DFT results

According to DFT (PBEsol), Zn replacing Ga in cubic GaSb (in the q = -1 charge state) (remark: the host's gap nearly or wholly closes in this functional) has a stretching force constant between Zn and Sb (the 4 nearest Sb) of 4.5 eV/Å². At the ωB97X-D3(BJ) level, gaseous RhI3⁻ (quartet, anion of: rhodium triiodide) (remark: a ground state's spin is unsure) shows a zero-point energy of 0.043 eV.